Computed values

Within hybrid DFT (HSE06), AuAgCl6 (P312) (+2.25% biaxial strain in the (0001) plane, other dimensions held) is found to have an avg. NN distance r_NN of 2.394 angstrom, a distance from chlorine to the closest atom in its first coordination shell of 2.339 angstrom and a longest Cl–X distance (X = first-shell neighbor) of 2.777 angstrom.
ScMn5 (P6/mmm) (with the lattice vectors of ScCo5) was studied in DFT (PBEsol), where its avg. NN distance r_NN equals 2.415 angstrom and its average distance from the Mn site to its first coordination shell equals 2.367 angstrom.
Within DFT (PBEsol), FePdSb (P4/nmm) (up-down-up-down spin configuration) is found to have an avg. NN distance r_NN of 2.694 angstrom.
Within DFT (PBEsol), CuGaCl3Br (P1) (remark: doubtful) is found to have an avg. NN distance r_NN of 2.240 angstrom.